When Pnma magnesium orthosilicate (101)/P63/mmc YCuO2 (11-20) is calculated with r2SCAN+rVV10, the work of separation is 1.97 J/m², the shortest distance across is 2.00 Å and the interface dipole is -0.36 eV. When antimony (0001) on top of Al-terminated 211 MAX-type Nb2AlC (0001) is calculated with r2SCAN+rVV10, the spacing is 2.44 Å. We ran r2SCAN+rVV10 on ML WSSe (Se side down) supported on bismuth (01-12) and found that its unrelaxed work of separation is 0.336 J/m², its work function of the contact is 4.207 eV and its change of vacuum level on adding the sheet is 0.726 eV. We ran dielectric-dependent PBE0 on the Lu0.7Ba0.3O1.35/4H-SiC heterojunction (remark: a learned potential made the glass) and found that its calculated insulator gap is 5.299 eV. We ran HSE06 + SOC on the In0.8125Ga0.1875As0.3125P0.6875/indium phosphide heterojunction on InP(110) and found that its electron barrier from the first layer into the second is 0.118 eV, its hole barrier from the first layer into the second is 0.181 eV, its calculated first layer's gap is 1.085 eV and its calculated second layer's gap is 1.384 eV. We ran DFT (r2SCAN) on NiSi(212)/Si(001) interface with S substituted for Si (incorporated dose: 0.56x10^14 at/cm2) (remark: an idealized interface; this method failed its lab check) and found that its shift of the electron barrier (doped less clean) is -0.09 eV. We ran r2SCAN with HSE06 band edges on Ba3Bi on amorphous HfO2 (remark: a learned potential made the glass; doubtful) and found that its hole barrier is 4.656 eV. We ran r2SCAN with HSE06 band edges on crystalline Zr3HfN4 in contact with zirconia (remark: a learned potential made the glass; doubtful) and found that its hole barrier is 4.287 eV.